{"formula": "the reaction HCOOH* → HCOO* + H* on Ru(0001) precovered with 1.3 (Cp) per nm²", "case": "1.59 nm² cell", "xc": "harmonic transition-state theory on r²SCAN+rVV10//rev-vdW-DF2", "remark": "the same calculation in rev-vdW-DF2 missed its lab check on clean surfaces' barriers", "log10 of the forward rate constant in s⁻¹ (200 °C)": 12.6, "log10 of the forward rate constant in s⁻¹ (300 °C)": 12.7, "log10 of the forward rate constant in s⁻¹ (400 °C)": 12.8, "log10 of the backward rate constant in s⁻¹ (300 °C, per site at unit coverages)": 0.4}
{"formula": "reaction C2H2* → 2 CH* on Al/Cu-terminated θ-CuAl2(101)", "xc": "harmonic transition-state theory on rev-vdW-DF2", "remark": "this method missed its lab check on barriers; the saddle has no imaginary mode on a rigid slab", "log10 of the forward rate constant in s⁻¹ (200 °C)": -3.7, "log10 of the forward rate constant in s⁻¹ (300 °C)": -0.7, "log10 of the forward rate constant in s⁻¹ (400 °C)": 1.3, "log10 of the backward rate constant in s⁻¹ (300 °C, per site at unit coverages)": 5.6, "log10 of the reaction probability per collision from the gas (300 °C)": -0.7}
{"formula": "decomposition of surface-bound CH₂C(O)CHC(CH₂)O to surface-bound CH₂C(O)CHC(CH)O and hydrogen adatom on Ir(100)", "xc": "harmonic transition-state theory on optB88-vdW//rev-vdW-DF2", "remark": "the same calculation in rev-vdW-DF2 missed its lab check on barriers", "log10 of the forward rate constant in s⁻¹ (200 °C)": 6.9, "log10 of the forward rate constant in s⁻¹ (300 °C)": 8.0, "log10 of the forward rate constant in s⁻¹ (400 °C)": 8.8, "log10 of the backward rate constant in s⁻¹ (300 °C, per site at unit coverages)": 6.9}
{"formula": "the reaction PH2* → PH* + H* on Si-terminated Mo5Si3(110)", "xc": "harmonic transition-state theory on rev-vdW-DF2", "remark": "this method missed its lab check on barriers; the barrier may be too low, as DFT didn't follow the whole path", "log10 of the forward rate constant in s⁻¹ (200 °C)": 3.9, "log10 of the forward rate constant in s⁻¹ (300 °C)": 5.5, "log10 of the forward rate constant in s⁻¹ (400 °C)": 6.7, "log10 of the backward rate constant in s⁻¹ (300 °C, per site at unit coverages)": 5.8}
{"formula": "conversion of adsorbed NH₃ and adsorbed oxygen into adsorbed NH₂ and adsorbed OH on Rh(100)", "xc": "harmonic transition-state theory on RPBE//rev-vdW-DF2", "remark": "the barrier may be too low, as DFT didn't follow the whole path", "log10 of the forward rate constant in s⁻¹ (200 °C, per site at unit coverages)": 6.7, "log10 of the forward rate constant in s⁻¹ (300 °C, per site at unit coverages)": 7.5, "log10 of the forward rate constant in s⁻¹ (400 °C, per site at unit coverages)": 8.0, "log10 of the backward rate constant in s⁻¹ (300 °C, per site at unit coverages)": 7.5}
{"formula": "CH₃CH₂CH₂* → CH₃CH₂CH* + H* on the Al-terminated D0₂₃ ZrAl₃(110) surface", "xc": "harmonic transition-state theory on RPBE//rev-vdW-DF2", "log10 of the forward rate constant in s⁻¹ (200 °C)": -0.9, "log10 of the forward rate constant in s⁻¹ (300 °C)": 1.5, "log10 of the forward rate constant in s⁻¹ (400 °C)": 3.2, "log10 of the backward rate constant in s⁻¹ (300 °C, per site at unit coverages)": 0.6}
{"formula": "the reaction Al(CH3CH(CH2)CH3)2(EtCp)* → Al(CH3CH(CH2)CH3)(EtCp)* + CH3CH(CH2)CH3* on Al-terminated RuAl(100)", "xc": "harmonic transition-state theory on RPBE//rev-vdW-DF2", "remark": "an adsorbate's ring lies on the surface, and has nearly left its metal", "log10 of the forward rate constant in s⁻¹ (200 °C)": 4.9, "log10 of the forward rate constant in s⁻¹ (300 °C)": 6.1, "log10 of the forward rate constant in s⁻¹ (400 °C)": 6.9}
{"formula": "surface reaction CH₂CCHCCH₂(ads) → CH₂CCCCH₂(ads) + H(ads) on ScSi(010) with mixed Sc/Si termination (c < a < b)", "xc": "harmonic transition-state theory on r²SCAN+rVV10//rev-vdW-DF2", "remark": "the same calculation in rev-vdW-DF2 missed its lab check on barriers", "log10 of the forward rate constant in s⁻¹ (200 °C)": -0.9, "log10 of the forward rate constant in s⁻¹ (300 °C)": 1.6, "log10 of the forward rate constant in s⁻¹ (400 °C)": 3.4, "log10 of the backward rate constant in s⁻¹ (300 °C, per site at unit coverages)": 1.5}
{"formula": "the reaction Cu(CH3)* + H* → Cu* + CH4* on Al/Cu-terminated η2-CuAl(001) (axes b < c < a)", "xc": "harmonic transition-state theory on r²SCAN+rVV10//rev-vdW-DF2", "remark": "the same calculation in rev-vdW-DF2 missed its lab check on barriers; a lower minimum lies just before the saddle", "log10 of the forward rate constant in s⁻¹ (200 °C, per site at unit coverages)": 1.6, "log10 of the forward rate constant in s⁻¹ (300 °C, per site at unit coverages)": 3.7, "log10 of the forward rate constant in s⁻¹ (400 °C, per site at unit coverages)": 5.2}
{"formula": "reaction Si2Cl6* → 2 SiCl3* on Ni/Si-terminated NiSi(111) precovered with 1.9 dmap per nm²", "case": "1.54 nm² cell, dmap: 1-dimethylamino-2-propoxide", "xc": "harmonic transition-state theory on RPBE//rev-vdW-DF2", "remark": "the layer has a lower arrangement that the search missed; only an estimate, as no saddle converged; may be too fast, as any rise to the separated fragments isn't counted; the reactant is unbound in this method, so this means little", "log10 of the forward rate constant in s⁻¹ (200 °C)": -11.4, "log10 of the forward rate constant in s⁻¹ (300 °C)": -6.9, "log10 of the forward rate constant in s⁻¹ (400 °C)": -3.8}
{"formula": "the reaction MoO2Cl2* + Si* → MoO2Cl* + SiCl* on Si-terminated Mo3Si(110) precovered with 11.8 O per nm²", "case": "1.35 nm² cell", "xc": "harmonic transition-state theory on RPBE//rev-vdW-DF2", "remark": "the surface itself rearranges; the layer rearranges into a higher form than its reference, and a lower one may exist; it may split as it lands; the layer has a lower arrangement that the search missed; the barrier may be too high, as the path starts above the reactants' lowest state", "log10 of the forward rate constant in s⁻¹ (200 °C, per site at unit coverages)": -30.9, "log10 of the forward rate constant in s⁻¹ (300 °C, per site at unit coverages)": -23.2, "log10 of the forward rate constant in s⁻¹ (400 °C, per site at unit coverages)": -17.8}
{"formula": "reaction NiCp(NO)* → Ni(NO)* + (Cp)* on Si-terminated NiSi2(111) precovered with 15.6 Ni per nm²", "case": "1.15 nm² surface supercell", "xc": "harmonic transition-state theory on RPBE//rev-vdW-DF2", "remark": "the surface itself rearranges; may be too fast, as any rise to the separated fragments isn't counted", "log10 of the forward rate constant in s⁻¹ (200 °C)": 5.1, "log10 of the forward rate constant in s⁻¹ (300 °C)": 6.4, "log10 of the forward rate constant in s⁻¹ (400 °C)": 7.3, "log10 of the reaction probability per collision from the gas (300 °C)": -3.2}
{"formula": "reaction TiCpCl3* → TiCpCl2* + Cl* on Si-terminated C54-TiSi2(111) precovered with 3.7 N(CH3)2 per nm²", "case": "1.36 nm² surface supercell", "xc": "harmonic transition-state theory on RPBE//rev-vdW-DF2", "remark": "the layer rearranges into a higher form than its reference, and a lower one may exist; may be too fast, as any rise to the separated fragments isn't counted; the reactant is unbound in this method, so this means little", "log10 of the forward rate constant in s⁻¹ (200 °C)": -2.1, "log10 of the forward rate constant in s⁻¹ (300 °C)": 0.5, "log10 of the forward rate constant in s⁻¹ (400 °C)": 2.3}
{"formula": "the reaction Al(N(CH3)2)2(iPr-amd)* → Al(N(CH3)2)(iPr-amd)* + N(CH3)2* on Al-terminated NiAl(100)", "case": "iPr-amd: N,N'-diisopropylacetamidinate", "xc": "harmonic transition-state theory on r²SCAN+rVV10//rev-vdW-DF2", "remark": "the same calculation in rev-vdW-DF2 missed its lab check on barriers", "log10 of the forward rate constant in s⁻¹ (200 °C)": 7.4, "log10 of the forward rate constant in s⁻¹ (300 °C)": 8.7, "log10 of the forward rate constant in s⁻¹ (400 °C)": 9.6, "log10 of the backward rate constant in s⁻¹ (300 °C, per site at unit coverages)": 2.6, "log10 of the reaction probability per collision from the gas (300 °C)": 0.0}
{"formula": "the reaction CoCp2* → Co(Cp)* + (Cp)* on Co/Si-terminated CoSi(100) precovered with 14.1 Si per nm²", "case": "1.56 nm² cell", "xc": "harmonic transition-state theory on rev-vdW-DF2", "remark": "this method missed its lab check on clean surfaces' barriers; DFT didn't follow the whole path; may be too fast, as any rise to the separated fragments isn't counted", "log10 of the forward rate constant in s⁻¹ (200 °C)": -1.0, "log10 of the forward rate constant in s⁻¹ (300 °C)": 1.4, "log10 of the forward rate constant in s⁻¹ (400 °C)": 3.2, "log10 of the reaction probability per collision from the gas (300 °C)": -7.2}
{"formula": "decomposition SiBrN(CH₃)₂* → N(CH₃)₂* + SiBr* on MoSi₂(110) (tetragonal, Mo/Si-terminated)", "xc": "harmonic transition-state theory on rev-vdW-DF2", "remark": "this method missed its lab check on barriers", "log10 of the forward rate constant in s⁻¹ (200 °C)": 4.6, "log10 of the forward rate constant in s⁻¹ (300 °C)": 6.2, "log10 of the forward rate constant in s⁻¹ (400 °C)": 7.3, "log10 of the backward rate constant in s⁻¹ (300 °C, per site at unit coverages)": 6.4}
{"formula": "the reaction MoO2(acac)2* → MoO(acac)2* + O* on Mo(110) precovered with 14.3 Zn per nm²", "case": "1.75 nm² cell, acac: acetylacetonate", "xc": "harmonic transition-state theory on rev-vdW-DF2", "remark": "this method missed its lab check on clean surfaces' barriers; may be too fast, as any rise to the separated fragments isn't counted", "log10 of the forward rate constant in s⁻¹ (200 °C)": -1.9, "log10 of the forward rate constant in s⁻¹ (300 °C)": 0.6, "log10 of the forward rate constant in s⁻¹ (400 °C)": 2.3, "log10 of the reaction probability per collision from the gas (300 °C)": -4.1}
{"formula": "dissociation of adsorbed NO into adsorbed N and O on Si-terminated HfSi(210), lattice axes ordered b < c < a", "xc": "harmonic transition-state theory on optB88-vdW//rev-vdW-DF2", "remark": "the same calculation in rev-vdW-DF2 missed its lab check on barriers", "log10 of the forward rate constant in s⁻¹ (200 °C)": 8.9, "log10 of the forward rate constant in s⁻¹ (300 °C)": 9.7, "log10 of the forward rate constant in s⁻¹ (400 °C)": 10.3, "log10 of the backward rate constant in s⁻¹ (300 °C, per site at unit coverages)": -18.2}
{"formula": "Si₃H₈* + F* → SiH₃SiH₂SiH₂* + HF* step on the Si-terminated ZrSi₂ (021) surface (cell axes ordered c < a < b)", "xc": "harmonic transition-state theory on r²SCAN+rVV10//rev-vdW-DF2", "remark": "the same calculation in rev-vdW-DF2 missed its lab check on barriers; an adsorbed state has a lower form, perhaps behind a barrier; a pose with a barely broken bond is lower; the path may rise further; a lower path, on which other bonds change too, may exist; only an estimate, as no saddle converged", "log10 of the forward rate constant in s⁻¹ (200 °C, per site at unit coverages)": 2.0, "log10 of the forward rate constant in s⁻¹ (300 °C, per site at unit coverages)": 3.9, "log10 of the forward rate constant in s⁻¹ (400 °C, per site at unit coverages)": 5.3}
{"formula": "decomposition of surface-bound CCHCHO to surface-bound CHCHC and oxygen adatom on Pt(111)", "xc": "harmonic transition-state theory on r²SCAN+rVV10//rev-vdW-DF2", "remark": "the same calculation in rev-vdW-DF2 missed its lab check on barriers", "log10 of the forward rate constant in s⁻¹ (200 °C)": -8.0, "log10 of the forward rate constant in s⁻¹ (300 °C)": -4.3, "log10 of the forward rate constant in s⁻¹ (400 °C)": -1.8, "log10 of the backward rate constant in s⁻¹ (300 °C, per site at unit coverages)": 1.4}
{"formula": "surface reaction AlH(CH₃)₂* → Al(CH₃)₂* + H* on aluminum-terminated Al₃Ti(110) precovered with 3.6 CH₃CH(CH₃)O/nm²", "case": "1.4 nm² surface supercell", "xc": "harmonic transition-state theory on optB88-vdW//rev-vdW-DF2", "remark": "the same calculation in rev-vdW-DF2 missed its lab check on clean surfaces' barriers; the layer rearranges into a higher form than its reference, and a lower one may exist; an adsorbed state may be short-lived; the barrier may be too low, as DFT didn't follow the whole path", "log10 of the forward rate constant in s⁻¹ (200 °C)": 4.5, "log10 of the forward rate constant in s⁻¹ (300 °C)": 6.1, "log10 of the forward rate constant in s⁻¹ (400 °C)": 7.3, "log10 of the backward rate constant in s⁻¹ (300 °C, per site at unit coverages)": 0.3}
{"formula": "the reaction CH2CHCCH* → CH2CHCC* + H* on Al-terminated Ni2Al3(10-11)", "xc": "harmonic transition-state theory on RPBE//rev-vdW-DF2", "log10 of the forward rate constant in s⁻¹ (200 °C)": -2.5, "log10 of the forward rate constant in s⁻¹ (300 °C)": 0.4, "log10 of the forward rate constant in s⁻¹ (400 °C)": 2.3, "log10 of the backward rate constant in s⁻¹ (300 °C, per site at unit coverages)": 2.8, "log10 of the reaction probability per collision from the gas (300 °C)": 0.0}
{"formula": "step Mo((CH₃)₃CN)2(NH₃)* -> Mo((CH₃)₃CN)2(NH₂)* + H* on the Mo/N-terminated β-Mo₂N(001) slab", "xc": "harmonic transition-state theory on r²SCAN+rVV10//rev-vdW-DF2", "remark": "the same calculation in rev-vdW-DF2 missed its lab check on barriers; the program warned about an electronic state", "log10 of the forward rate constant in s⁻¹ (200 °C)": 3.3, "log10 of the forward rate constant in s⁻¹ (300 °C)": 4.8, "log10 of the forward rate constant in s⁻¹ (400 °C)": 5.8, "log10 of the backward rate constant in s⁻¹ (300 °C, per site at unit coverages)": -2.8}
{"formula": "Si₂Cl₆* splitting into 2 SiCl₃* on Si-terminated CoSi₂(111) precovered with 16.1 Si per nm²", "case": "1.12 nm² surface supercell", "xc": "harmonic transition-state theory on optB88-vdW//rev-vdW-DF2", "remark": "the same calculation in rev-vdW-DF2 missed its lab check on clean surfaces' barriers; a lower path, on which other bonds change too, may exist; only an estimate, as no saddle converged; may be too fast, as any rise to the separated fragments isn't counted", "log10 of the forward rate constant in s⁻¹ (200 °C)": -1.7, "log10 of the forward rate constant in s⁻¹ (300 °C)": 0.9, "log10 of the forward rate constant in s⁻¹ (400 °C)": 2.7, "log10 of the reaction probability per collision from the gas (300 °C)": -11.0}